Simulation summary

Within hybrid DFT (HSE06), KTl2Zn2F7 (I4/mmm) is found to have a calculated electronic band gap of 5.10 eV.